Computed values

1. BiNSr2Zn(100) (P21/m), N-terminated, with 2 Sr beneath, from the bulk band edges: r²SCAN+rVV10 ionization energy 2.04 eV
2. Sn2Se3 (Pnma), (101) surface, ending in Sn over half a plane of Se and Se, from the bulk band edges: HSE06 hybrid DFT ionization energy 4.90 eV
3. Ag2CdGeSe2Te2(001) (C2), terminated by a half layer of Cd, with Te beneath, from the bulk band edges: HSE06 hybrid DFT ionization energy 5.55 eV
4. galena (PbS), (111) face, terminated by a half layer of Pb, with S beneath, from the bulk band edges: HSE06 hybrid DFT ionization energy 3.93 eV; vs observed: PbS (Fm-3m): ionisation energy = 5 eV (photoemission threshold)
5. inverse spinel Al2NiO4(100) (P4122), terminated by a half layer of Ni2O4, with NiAl3O4 beneath, from the bulk band edges: HSE06 hybrid DFT ionization energy 6.93 eV
6. GeInTe3(10-17) (R-3), Te-terminated, with Te (out of GeTe), Ge (out of GeTe), In, Te and Te beneath, from the bulk band edges: r²SCAN+rVV10 ionization energy 5.48 eV
7. Ba12FeSi3S20 (Pm), (010) surface, ending in 2 Ba over S, from the bulk band edges: r²SCAN+rVV10 ionization energy 3.47 eV
8. swedenborgite (Be4NaO7Sb), (11-20) face, terminated by a half layer of Be2O4, with NaBe2SbO3 beneath, from the bulk band edges: HSE06 hybrid DFT ionization energy 8.63 eV